Computed values

At the PBEsol on rescaled r2SCAN geometries level, one C atom captured by the Al monovacancy in tetragonal TiAlN₂ (space group I4₁/amd, No. 141) (C coordinated to 1 N, host N in off-lattice positions) (remark: not checked against measurements; a site further from the vacancy may bind it more; the lone vacancy reconstructs, with one Ti atom moved from its own site to a site of Al) shows a binding energy of interstitial C to the vacancy (positive if they attract, without zero-point energy) of 0.13 eV and a binding energy of interstitial C to the vacancy (positive if they attract, with zero-point energy from r2SCAN) of 0.14 eV. According to PBEsol on rescaled r2SCAN geometries, one C atom captured by the Si monovacancy in hexagonal TaSi₂ (space group P6₂22, No. 180) (C with 5 Si and 5 Ta neighbors) (remark: not checked against measurements) has a binding energy of interstitial C to the vacancy (positive if they attract, without zero-point energy) of 2.24 eV and a binding energy of interstitial C to the vacancy (positive if they attract, with zero-point energy from r2SCAN) of 2.34 eV.